gas-phase ion-pair formation e⁻ + ZrCl4(SMe2) → ZrCl4⁻ + Me2S⁺ + e⁻ by PBE0-D3(BJ)//ωB97X-D3(BJ) (remark: not checked against measurements) => thermochemical threshold E_th(0 K) 7.65 eV
gas-phase dissociative electron attachment e⁻ + InMeF → InMe + F⁻ by B2GP-PLYP-D3(BJ)//ωB97X-D3(BJ) (remark: not checked against measurements) => thermochemical threshold E_th(0 K) 0.24 eV
the gas-phase ion-pair formation e⁻ + TiF4(C2H4) → TiF4⁻ + C2H4⁺ + e⁻ by B2GP-PLYP-D3(BJ)//ωB97X-D3(BJ) (remark: not checked against measurements) => thermochemical threshold E_th(0 K) 8.81 eV
the gas-phase ion-pair formation e⁻ + Ru(allyl)Br → RuBr⁻ + allyl⁺ + e⁻ by PBE0-D3(BJ)//ωB97X-D3(BJ) (remark: not checked against measurements) => thermochemical threshold E_th(0 K) 9.88 eV
the gas-phase dissociative electron attachment e⁻ + AlCpCl2 → AlCpCl + Cl⁻ by CCSD(T)//ωB97X-D3(BJ) (remark: not checked against measurements) => thermochemical threshold E_th(0 K) 1.32 eV
the gas-phase dissociative ionization e⁻ + SnCl3(NH2) → SnCl2(NH2) + Cl⁺ + 2 e⁻ by ωB97M-V//ωB97X-D3(BJ) (remark: not checked against measurements) => thermochemical threshold E_th(0 K) 16.60 eV
gas-phase dissociative ionization e⁻ + Hf(NMe2)3(OMe) → Hf(NMe2)3 + OCH3⁺ (rearranged) + 2 e⁻ by PBE0-D3(BJ)//ωB97X-D3(BJ) (remark: not checked against measurements) => thermochemical threshold E_th(0 K) 12.41 eV
the gas-phase dissociative ionization e⁻ + SiMe3(SMe) → SiMe2(SMe)⁺ + CH3 + 2 e⁻ by B2GP-PLYP-D3(BJ)//ωB97X-D3(BJ) (remark: not checked against measurements) => thermochemical threshold E_th(0 K) 9.75 eV